DFT results

According to hybrid DFT (HSE06), AlCu₂Mo in Cmmm, no. 65 has a calculated band gap of 0.00 eV.

At the evGW0@r²SCAN level, B3 beryllium selenide (biaxially strained by +1.2% in the (111) plane) shows a calculated band gap of 4.08 eV. In the lab, unstrained BeSe (adamantine, F-43m) shows a band gap of 4.3 eV (300 K).

At the hybrid DFT (HSE06) level, eta-AuSn₄ in Ccce, no. 68 (biaxially strained by +1.6% in the (010) plane) shows a calculated band gap of 0.00 eV.

At the DFT (r2SCAN) level, As₂KMg₂Rb in P4mm, no. 99 shows a calculated band gap of 1.66 eV.

At the hybrid DFT (HSE06) level, Pb4SnTe5 in R-3m (-3% biaxial strain in the (0001) plane) shows a calculated band gap of 0.37 eV. Measurements on Pb0.8Sn0.2Te (alloy, Fm-3m) find a band gap of 0.21 eV (300 K, p-type, near-surface region, from extrapolation of capacitance curve, electrolyte capacitance-voltage).

At the DFT (r2SCAN) level, HNaSeZn in R-3m, no. 166 (biaxially strained by -1.5% in the (11-20) plane) shows a calculated band gap of 2.75 eV.

At the HSE03 level, FeSi-type RhSn shows a calculated band gap of 0.00 eV.

At the DFT (r2SCAN) level, Al₂AsGaInP₃ in Pm, no. 6 shows a calculated band gap of 1.51 eV.

According to DD-r²SCANH, CaOS₃Sb₂ in Cm, no. 8 has a calculated band gap of 2.56 eV.

According to DFT-PBEsol, AgLaTe in P4/nmm, no. 129 has a calculated band gap of 0.00 eV.

According to hybrid DFT (HSE06), BaLa₂O₆Sn in R3, no. 146 has a calculated band gap of 4.80 eV.

According to AM05, Se₄Sn₃ in C2/m, no. 12 has a calculated band gap of 0.00 eV.